When Si$_2$CO$_6$ (C222) is calculated with PBE0@PBE, the calculated E$_{gap}$ is 8.67 eV.